Computed values

[rev-vdW-DF2] CCCHC(CF)O adsorbate on Al/Cu-terminated θ-phase CuAl2(101): minimum bond length from adsorbed-species carbon to surface aluminum = 1.98 Å, minimum bond length from adsorbed-species carbon to surface copper = 2.02 Å, minimum bond length from adsorbed-species oxygen to surface aluminum = 1.88 Å, d_max(C-C) within the adsorbate = 1.42 Å, intramolecular C–H bond length of the adsorbed species = 1.09 Å, intramolecular C–O bond length of the adsorbed species = 1.40 Å